Computed values

Crystal, Symmetry, Theory, ΔHf [eV atom⁻¹]
C19H15BINO2, "P-1, triclinic", r²SCAN+rVV10, -0.16